Simulation summary

gaseous MoO3, name: molybdenum trioxide by ωB97M-V without VV10//ωB97X-D3(BJ) (remark: not checked against measurements) => mean static electronic polarizability 6.45 Å³
gaseous Fe(CO)3(SMe2), name: tricarbonyl(dimethyl sulfide)iron by ωB97M-V without VV10//ωB97X-D3(BJ) (remark: not checked against measurements; a ground state's spin is unsure) => mean static electronic polarizability 19.1 Å³
gaseous Y(MeCp)2, name: bis(methylcyclopentadienyl)yttrium by ωB97M-V without VV10//ωB97X-D3(BJ) (remark: not checked against measurements) => mean static electronic polarizability 35.8 Å³
gaseous Ga(NEtMe)2, name: bis(ethylmethylamido)gallium by ωB97M-V without VV10//ωB97X-D3(BJ) (remark: not checked against measurements) => mean static electronic polarizability 19.8 Å³